DFT results

[MACE-MPA-0 (machine-learned potential)] AgO₄Sr₂ in I4/mmm, (001) face, 12.5 Å thin film: surface formation energy = 0.6 J/m²
[PBEsol] PtS in P42/mmc, (101) surface, 6.0 Å film: surface formation energy = 0.9 J/m²
[r2SCAN] aluminium selenide (Al₂Se₃) in Cc, (010) face, 13.4 Å thin film: surface formation energy = 0.5 J/m²
[PBEsol+D3] MgZnNF in P-6m2, (11-20) surface, 7.0 Å film (remark: doubtful: it includes the strain energy of another functional's geometry): surface formation energy = 0.8 J/m²
[PBE] CoNiAl2 in P4/mmm, (110) surface, 4.0 Å film (remark: doubtful: it includes the strain energy of another functional's geometry): surface formation energy = 1.9 J/m²
[PBEsol] TiO2(B) in C2/m, (001) surface, 12.5 Å film: surface formation energy = 0.6 J/m² [lab value: TiO2 (rutile, P42/mnm): mean surface energy = 2.2 J/m² (calorimetry)]
[PBE] Pb₂S₃Sn in P2₁/m, (010) face, 4.2 Å thin film: surface formation energy = 0.1 J/m²
[r2SCAN] ZnO in P42/mnm, (100) surface, 5.5 Å film: surface formation energy = 0.7 J/m²
[LDA] alpha-Ga2O3 in R-3c, (0001) surface, 6.7 Å film (remark: doubtful: it includes the strain energy of another functional's geometry): surface formation energy = 1.5 J/m²
[PET-MAD-S 1.6 (machine-learned potential)] C₂GeSi in R3m, (112̄0) face, 7.9 Å thin film: surface formation energy = 2.0 J/m²
[PBE] Ge₂NiPt in Pmn2₁, (100) face, 3.6 Å thin film: surface formation energy = 0.9 J/m²
[PBEsol] rock-salt zirconium mononitride in Fm3̄m, (001) face, 11.4 Å thin film: surface formation energy = 1.6 J/m²